With r2SCAN, we obtain for La2Rh4Si4ON in #123 ((1+1) SL) (remark: doubtful) an average nearest-neighbor distance around O (CN = 2) of 1.754 Å.